At the DFT (PBEsol) level, a (112̄0)-oriented rhombohedral Sn₂SSe surface (R3̄m) (6.2 Å thick film) shows a work function of 4.17 eV.